Simulation summary

Q: What does r2SCAN ΔSCF on r2SCAN+rVV10 geometries give for a C atom (bonded to 3 H and N; one of 2 alike) of intact adsorbed HNMe2 on amorphous InGaZnO$_{4}$ bearing 6.9 OH groups per square nanometer (coverage 0.86 per nm²) (remark: not checked against measurements; one small patch, and a learned potential made the glass; the surface is metastable, as it has a lower form)?
A: The core-level C 1s binding-energy shift (relative to C bonded to 3 H and N in gaseous HNMe2) is -0.40 eV, the initial-state part of the C 1s shift (relative to C bonded to 3 H and N in gaseous HNMe2) is 0.98 eV and the final-state (screening) part of the C 1s shift (relative to C bonded to 3 H and N in gaseous HNMe2) is -1.38 eV.

Task: estimate the DFT-HSE06 result for an O–H defect pair (O$_\text{i}$–H$_\text{i}$) in alpha-aluminum(III) oxide (charge 0, spin 1/2, about C1 symmetry, nucleus: O with 2 Al at 1.80 to 1.89 Å and 1 O at 1.86 Å, part of the defect and with the most spin) (remark: this charge is never the stable one).
Answer: ¹⁷O A-tensor eigenvalue of smallest magnitude 37.0 MHz, oxygen-17 hyperfine interaction tensor eigenvalue with the middle absolute value 37.3 MHz, principal component of A(¹⁷O) with the largest absolute value -274 MHz and core correction A$_{1c}$ to the ¹⁷O Fermi-contact hyperfine coupling 88.0 MHz

Q: What does PBE0-D3(BJ)//ωB97X-D3(BJ) give for the gas-phase dissociative electron attachment e⁻ + RhCp(thf) → Rh(thf) + Cp⁻ (thf: tetrahydrofuran) (remark: not checked against measurements; a ground state's spin is unsure)?
A: The thermodynamic threshold energy at 0 K is 1.74 eV.

Q: What does r2SCAN-D4//ωB97X-D3(BJ) give for the gas-phase ion-pair formation e⁻ + Ni(CO)(CNMe) → Ni(CNMe)⁻ + CO⁺ + e⁻ (CNMe: methyl isocyanide) (remark: not checked against measurements; the double hybrid and the other functionals disagree)?
A: The thermodynamic threshold energy at 0 K is 15.86 eV.

Task: estimate the DFT-HSE06 result for H_i point defect near the interface of a-Al$_{2}$O$_{3}$ on a-InGaZnO$_{4}$ (0.1 Å into the amorphous Al2O3 from interface 2, bonded to 1 O at charge +1, bonded to 1 Ga at charge -1) (remark: one site in one model; one charge is only metastable; its depth differs with its charge; this method missed its lab check; includes rebonding).
Answer: ΔQ (+1/-1) 12.9 amu^½ Å

Q: What does ωB97M-V//ωB97X-D3(BJ) give for the gas-phase electron-impact dissociative ionization GeO$_{2}$ + e⁻ → O⁺ + GeO + 2e⁻ (remark: not checked against measurements)?
A: The thermodynamic threshold energy at 0 K is 16.58 eV.

Q: What does DFT-r2SCAN give for an O atom (bonded to 1 In, 1 Ga and 2 Zn; to 2 In and 2 Zn without the defect; 2.94 Å from the defect) at interstitial H (charge +1; as a hydroxyl; nearest metals Zn at 2.3 Å, Zn at 2.3 Å, Zn at 2.7 Å, Zn at 2.7 Å and Ga at 2.8 Å) in amorphous In-Ga-Zn oxide (In:Ga:Zn = 2:1:3) (remark: not checked against measurements; a learned potential made the glass; without the cell's charged background, about 0.2 eV higher per unit of positive charge; with the core hole its sign may differ)?
A: The O 1s binding energy shift without final-state effects, relative to the O average in the defect-free film is -0.38 eV and the initial-state oxygen 1s core-electron binding energy minus that of the same atom without the defect is 0.30 eV.

Q: What does r2SCAN+rVV10 with HSE06 band edges give for Br on Se's site in monoclinic As2Se3 (P21/c) (on the 4e site with 2 As neighbours at a mean 2.43 Å) (remark: this method missed its lab check)?
A: The highest thermodynamically stable charge state is 1 e and the minimum stable charge state is -1 e.

Q: What does LC-ωPBE-D3(BJ)/SMD//B3LYP-D4 give for the aqueous cleavage of the Ge-S bond of Ge(OH)3-SGeH3 (a cluster model of sulfur-passivated germanium) by HCl (3 further explicit waters, etchant at 1 mol/L, its parts already together, an alternative to the lowest path found, direct path with no adduct) (remark: this method missed its lab check)?
A: The Gibbs free energy barrier at 25 °C (largest rise from the reactants or any preceding minimum) is 80.0 kJ/mol.

Q: What does HSE06-D3(BJ)//r2SCAN+rVV10 give for a neutral Si atom on Al's site in clean AlN (10$\bar{1}$0) (1.23 nm² cell) (remark: r2SCAN+rVV10 missed its lab check)?
A: The E(top layer) − E(layer 6) is -1.07 eV, the ΔE$_{seg}$(L6→L2), negative for favourable segregation is -1.29 eV, the segregation energy, 6th atomic layer → 3rd atomic layer (negative = favourable) is -0.45 eV and the E$_{seg}$(6→4), negative = favourable is -0.47 eV.

Task: estimate the r2SCAN+rVV10 result for a Pca2_1 HfO$_{2}$ (110) slab in vacuum (8 cation layers) (polar axis c, with 1 × (O replaced by 2 Cl) on each face per 36 Å² cell) (remark: not checked against measurements).
Answer: vertical distance from cation layer 1 to cation layer 2, counted from the surface and averaged over the upper and lower faces 1.506 Å, vertical distance from cation layer 2 to cation layer 3, counted from the surface and averaged over the upper and lower faces 2.078 Å, vertical distance from cation layer 3 to cation layer 4, counted from the surface and averaged over the upper and lower faces 1.568 Å and vertical distance from cation layer 4 to cation layer 5, counted from the surface and averaged over the upper and lower faces 2.049 Å

Task: estimate the DFT-r2SCAN result for InP (F-43m) (under a constant hydrostatic pressure of 4 GPa, in shear on (111) along [11-2], other stresses relaxed, stress and strain counted from the hydrostatic state).
Answer: interatomic distance of the most elongated In-P neighbor pair at 38.5% applied shear strain 2.570 Å and interatomic distance of the most elongated In-P neighbor pair at 42% applied shear strain 2.578 Å

Q: What does HSE06 on r2SCAN+rVV10 geometries give for the 180° domain wall on (21-30) in wurtzite ZnO (an IDB* with a kink every 2½ cells, whose step moves those kinks, at +1% biaxial strain across the polar axis) (remark: not checked against measurements; small changes of the gap are unreliable)?
A: The computed E$_{gap}$ (of a single domain, on the supercell's k-mesh) is 2.52 eV, the computed E$_{gap}$ (with the walls, on the supercell's k-mesh) is 2.53 eV, the ΔE$_{VBM}$ relative to a single domain is 0.02 eV and the conduction band minimum relative to that of a single domain is 0.02 eV.

Task: estimate the B3LYP-D4/C-PCM result for the first transition state in the aqueous cleavage of the Ti-N bond of Ti(OH)3-NH2 (a cluster model of the oxidised surface of a nitride of Ti) by H2O2 (keeping its O-O bond) (3 further explicit waters, etchant at 1 mol/L, a path on which the metal first binds the new group; at this point: Ti-O forms).
Answer: length of the Ti–N bond to the leaving group 2.215 Å, modulus of the imaginary frequency ω$_{i}$ 73 cm-1, interatomic distance r(Ti-O) for the developing bond 3.130 Å and ∠(forming bond, bond to LG) 67 °

Q: What does DFT-r2SCAN give for TiRuSi (Pnma) (r2SCAN structure, axes b < a < c)?
A: The (ρ₀λ)_a, constant mean free path is 80.8 ×10⁻¹⁶ Ω m², the ρ₀λ product along b (constant mean free path approximation) is 53.6 ×10⁻¹⁶ Ω m², the product of bulk resistivity and electron mean free path for current along c, with constant mean free path is 55.2 ×10⁻¹⁶ Ω m² and the ρλ product (constant mean free path, from the direction-averaged conductivity) is 61.0 ×10⁻¹⁶ Ω m².

Task: estimate the a collision-limit estimate on r2SCAN-D4//PBE0-D3(BJ) with Lindemann falloff result for the gas-phase reaction Mo(CH2CHCHCH2)3 → Mo(CH2CHCHCH2)2 + CH2CHCHCH2 (remark: not checked against measurements; a ground state's spin is unsure; the products need a change of spin).
Answer: upper bound on the rate constant as log10(k/s⁻¹), 300 °C, 100 Pa N$_{2}$ 5.9

Q: What does r2SCAN+rVV10//rev-vdW-DF2 give for the elementary step COH* → OH* + C* on NiSi$_{2}$(111) with Si termination (remark: not checked against measurements)?
A: The energy of reaction with all species adsorbed separately is -0.81 eV.

Task: estimate the harmonic transition-state theory on optB88-vdW//rev-vdW-DF2 result for the reaction SiCH2CHCH2* → CH2CHCH2* + Si* on Si-terminated PtSi(011) (axes b < a < c) (remark: the same calculation in rev-vdW-DF2 missed its lab check on barriers).
Answer: base-10 logarithm of the forward reaction rate constant in s⁻¹ at 200 °C 7.2, base-10 logarithm of the forward reaction rate constant in s⁻¹ at 300 °C 8.3, base-10 logarithm of the forward reaction rate constant in s⁻¹ at 400 °C 9.2 and common logarithm of the rate constant of the back reaction in s⁻¹ per site, at 300 °C and unit coverages 9.7

Q: What does ωB97M-V//ωB97X-D3(BJ) give for the initial complex formed between NbCl$_{5}$ and SiF$_{2}$ in the gas phase en route to the insertion product Nb(SiClF$_{2}$)Cl$_{4}$ (singlet) (remark: not checked against measurements)?
A: The enthalpy change from the free reactants at 298 K is -36.8 kJ/mol.

Task: estimate the rev-vdW-DF2 result for NH2 adsorbed on Si-terminated ZrSi2(021) (axes c < a < b).
Answer: minimum adsorbate–surface N–Si distance 1.83 Å, minimum adsorbate–surface N–Zr distance 2.36 Å and intra-adsorbate N–H bond length 1.02 Å

Task: estimate the rev-vdW-DF2 on r2SCAN+rVV10 geometries result for the reaction Si-H + H2O → Si-OH + H2 of one molecule with one Si-H bond in hydrogenated amorphous silicon, with 10% H (modelled as H12Si108) (at one 1.49 Å bond picked as typical, with the attacked Si bonded to H at 1.49, H at 1.49, Si at 2.30 and Si at 2.30 Å, and the leaving H to 1 Si) (remark: not checked against measurements; a learned potential made the glass; some cells of the glass have a lower form).
Answer: initial-state energy (molecule next to the bond) referenced to the free gas and the bare glass 0.48 eV

Q: What does r2SCAN+rVV10 give for initially bare Cu(100), after adsorbing 11.8 Br per nm² (1.01 nm² cell) (remark: a rebuilt layer, which a real surface needn't reach)?
A: The Q$_{Bader}$ (mean) of added Br bound to 3 Cu is -0.43 e and the mean bonded Br-Cu interatomic distance, added Br attached to 3 Cu is 2.484 Å.

Task: estimate the HSE06 on r2SCAN geometries result for a Ga atom (bonded to 4 O; 2.42 Å from the defect) at an O vacancy holding two H (charge 0; as two H on metals; the missing O was bonded to 2 In and 1 Ga; nearest metals In at 1.8 Å, Ga at 1.8 Å, In at 2.3 Å, Ga at 3.1 Å and Ga at 3.2 Å) in amorphous indium gallium zinc oxide with an atomic ratio of In:Ga:Zn = 1:3:2 (remark: such values missed their lab check; a learned potential made the glass).
Answer: NQCC C_Q for Ga-71 26.9 MHz

Task: estimate the detailed balance with unit sticking on optB88-vdW//rev-vdW-DF2 result for TaF$_{4}$ adsorbed on the N-terminated (10$\bar{1}$1) surface of ε-TaN (remark: the same calculation in rev-vdW-DF2 missed its lab check on binding energies).
Answer: log₁₀ of the desorption rate coefficient in s⁻¹ at 200 °C -28.9, log₁₀ of the desorption rate coefficient in s⁻¹ at 300 °C -20.6 and log₁₀ of the desorption rate coefficient in s⁻¹ at 400 °C -14.9